PET-MAD, by classical dynamics run on Rb3LaF6 [P21/c], element: F, temperature: 800, vacancies: 0 (remark: an upper limit) finished: base-10 logarithm of the tracer self-diffusion coefficient of fluorine (or an upper bound on it) in the perfect lattice at 800 K, from molecular dynamics with a universal machine-learning potential = -8.38 cm²/s, universal-MLIP MD log₁₀(σ) for F ion conduction in the defect-free lattice at T = 800 K (value or upper bound) = -3.61 S/cm
PET-MAD, by classical dynamics run on Ba3Ni2F14 [C2/m], element: F, temperature: 800, vacancies: 0 (remark: an upper limit) finished: base-10 logarithm of the tracer self-diffusion coefficient of fluorine (or an upper bound on it) in the perfect lattice at 800 K, from molecular dynamics with a universal machine-learning potential = -8.04 cm²/s, universal-MLIP MD log₁₀(σ) for F ion conduction in the defect-free lattice at T = 800 K (value or upper bound) = -2.99 S/cm